Simulation summary

r2SCAN with HSE06 band edges run on In2SnO5 in Cmcm, In vacancy (remark: further charges may be stable) finished: ZPL energy for hole capture by the 0 charge state = 1.68 eV, reorganization energy for hole capture by the q = 0 defect = 0.98 eV, mean energy of the phonons coupled to hole capture by a centre of charge 0 = 59 meV, HR factor S, lower limit (h⁺ capture, charge state 0) = 16.5, classical energy barrier for hole capture by multiphonon emission at charge 0 = 0.13 eV, emission peak energy for radiative hole capture in charge state 0 = 0.70 eV